Computed values

bare NiSi(010), in the setting Pnma, whose b is the shortest axis versus amorphous SiO2 with 4.1 OH per nm², initial uptake of MoCl5 after the inhibitor (dimethylamino)trimethylsilane (100 Pa; a layer with a one-molecule gap in each cell wherever it stays, which leaves NiSi(010) with none), precursor at 10 Pa by transition-state theory on r2SCAN+rVV10 (no better than guessing on published processes) (remark: this method missed its lab check on sticking probabilities; first steps on ideal surfaces, not a film's selectivity; one patch of a glass that a learned potential made; the slab has a lower form; this approach missed its lab check on selectivity; uptake on NiSi(010) may be too high) -> decimal log of the ratio of uptake rates on NiSi(010) and on SiO2 at 250 °C 6.2